Calculated properties

compound  symmetry  case  theory  nuclear quadrupole coupling constant (NQCC) of gallium-69 [MHz]  integrated spin magnetization in the atom's Voronoi volume [electrons]
wurtzite gallium nitride  -  Ge dopant on a Ga site adjacent to a native N interstitial (Ge_Ga–N_i), charge +1, spin 1/2, about C1 symmetry, nucleus: Ga with 4 N at 1.91 to 1.94 Å, 2.64 Å from the atom with the most spin  r²SCAN on HSE06 geometries  28.3  0.018
beta-gallium oxide  C2/m  Be dopant on a Ga site adjacent to a Cl dopant on an O site (BeGa–ClO), charge +1, spin 1/2, on the Ga site with 4 O at a mean 1.84 Å and the O site with 3 Ga at a mean 1.91 Å, about C1 symmetry, nucleus: Ga with 4 O at 1.82 to 1.88 Å, 3.27 Å from the atom with the most spin  PBEsol on HSE06 geometries  23.0  -0.001